Simulation summary

DFT-HSE06 run on TiTa5Al2C4 (P-3m1) finished: elastic constant C33 = 393.0 GPa, elastic constant C44 = 180.8 GPa, Poisson's ratio (Hill average) = 0.215
DFT-r2SCAN run on intermetallic Fe4PtPd (F-43m) finished: bulk modulus = 187 GPa
DFT (LDA) run on intermetallic MnFe4Al3 (P4/mmm), substitutional Cd impurity at the Al site (CdAl) (8-fold site), 1 in 12 finished: density of states within about 0.4 eV of the Fermi level = 1.183 states/eV per atom, spin polarisation near the Fermi level = -13.43 %, net spin moment of the cell = 19.69 μB, largest spin moment on one atom = 1.486 μB
DFT-PBEsol run on delta′-niobium nitride (P63/mmc), substitutional Zn impurity at the Nb site (ZnNb), 1 in 18 finished: density of states within about 0.4 eV of the Fermi level = 0.269 states/eV per atom
DFT-PBEsol run on scandium manganese germanide ScMnGe (I4/mmm), (001) slab, 13.4 Å film finished: work function = 3.38 eV
rev-vdW-DF2 run on arsenic trisulfide (C2) finished: density = 3.403 g/cm³, mean distance to the nearest neighbour = 2.316 Å, β of the conventional cell = 112.9 °, mean distance from S to its 2 nearest neighbours = 2.326 Å [lab value: As2S3 (phase not stated): density = 3.43 g/cm³ (300 K)]
DFT (LDA) run on 6R-tantalum disulfide finished: density of states within about 0.4 eV of the Fermi level = 0.495 states/eV per atom
mBEEF run on zirconium platinum silicide Zr2Pt3Si4 (Cmce) finished: density of states within about 0.4 eV of the Fermi level = 0.328 states/eV per atom
MACE-MPA-0 (machine-learned potential) run on intermetallic Cs3K2LiBi2 (R-3m) finished: volume = 44.4 Å³ per atom
MS-B86bl run on barium gallium tin antimonide BaGaSnSb3 (P21/m), neutral Sb monovacancy (VSb) (next to 2 Ba, 3 Ga and 1 Sn), 24-atom cell, from the pure elements (remark: doubtful: it includes the strain energy of another functional's geometry) finished: formation energy = 1.33 eV
DFT (LDA) run on cadmium mercury sulfide CdHg2S3 (Cmc21) (remark: doubtful: it includes the strain energy of another functional's geometry) finished: formation energy = -0.36 eV per atom
DFT-HSE06 run on Cd8Hg2SSe6Te3 (Pm) finished: calculated band gap = 0.55 eV
DFT-r2SCAN run on intermetallic SrPtGa6 (P4/mmm), neutral antisite Pt on the Ga sublattice (PtGa) (5-fold site), 32-atom cell, from the pure elements finished: formation energy = -1.30 eV
DFT-HSE06 run on cadmium tin zinc telluride CdSnZn2Te4 (C2/m), (100) slab, 20.5 Å film finished: density of states within about 0.2 eV of the Fermi level = 0.103 states/eV per atom
PET-OMat-S (machine-learned potential) run on zirconium indium nitride Zr2InN (P63/mmc), substitutional C impurity at the N site (CN), 1 in 8 finished: substitution energy = 1.32 eV
PET-OMat-S (machine-learned potential) run on intermetallic Ti3Nb13 (Amm2), substitutional Sn impurity at the Nb site (SnNb) (site 3 of 7), 1 in 26 finished: substitution energy = -0.71 eV
DFT-r2SCAN run on AlCHf3N (P-3m1) finished: density of states within about 0.4 eV of the Fermi level = 0.326 states/eV per atom
DFT-r2SCAN run on tantalum niobium carbide Ta4NbC4 (I4/m), (001) slab, 8.9 Å film (remark: doubtful) finished: density of states within about 0.2 eV of the Fermi level = 0.373 states/eV per atom
DFT-r2SCAN run on Zr2Pt2GaBi (I-42d) finished: calculated band gap = 1.08 eV
r2SCAN50 run on Cl2Cu3H6NiO6 (R-3m), neutral O monovacancy (VO), 36-atom cell finished: calculated gap between filled and empty levels = 3.996 eV, net spin moment of the cell = 8 μB, largest spin moment on one atom = 1.836 μB
MS0 run on strontium metavanadate (C2/m), (010) slab, 3.6 Å film finished: electron affinity = 4.28 eV
DFT-HSE06 run on intermetallic V11Ru (C2/m), substitutional Ti impurity at the vanadium site (Ti_V) (site 1 of 5), 1 in 22 finished: substitution energy = 0.45 eV
DFT-HSE06 run on intermetallic Sc4IrCu2Al (R-3m), (10-10) slab, 6.6 Å film finished: density of states within about 0.2 eV of the Fermi level = 0.500 states/eV per atom
EV93 run on barium titanium ruthenium oxide Ba2TiRuO6 (Cmmm) finished: density of states within about 0.4 eV of the Fermi level = 0.262 states/eV per atom, spin polarisation near the Fermi level = -33.06 %, largest spin moment on one atom = 1.343 μB